Simulation summary

[DFT (PBEsol)] orthorhombic CuAlSeTe (I2₁2₁2₁): formation energy = -0.42 eV per atom
[r²SCAN+SOC] trigonal MoVN (P3m1): formation energy = -0.59 eV per atom
[DFT (PBEsol)] PbSn3Se3S (Amm2): formation energy = -0.47 eV per atom
[DFT-LDA] YZrP2 (R-3m): formation energy = -1.60 eV per atom
[DFT-LDA] rhombohedral Li₄CaAs₂ (R3̄m) (remark: doubtful: it includes the strain energy of another functional's geometry): formation energy = -0.90 eV per atom
[PET-OMat-S (machine-learned potential)] rhombohedral MnCo₄Ga₃ (R3̄m): formation energy = -0.26 eV per atom
[DFT (PBEsol)] orthorhombic NbWVC₃ (Amm2): formation energy = -0.16 eV per atom
[r2SCAN meta-GGA] triclinic ZnInGaTe₂S₂ (P1): formation energy = -0.65 eV per atom
[r2SCAN meta-GGA] tetragonal TiV₃Ru₄ (P4/mmm) (remark: doubtful: the cells may be in different spin or electronic states, so their differences needn't come from the stated change): formation energy = -0.41 eV per atom
[DFT (PBEsol)] NiRh2 (I4/mmm): formation energy = 0.05 eV per atom
[SevenNet-l3i5+D3(BJ) (machine-learned potential)] rhombohedral zinc indate (R3m): formation energy = -1.52 eV per atom
[MS2] trigonal LaGa₃Al₂ (P3̄m1): formation energy = -0.41 eV per atom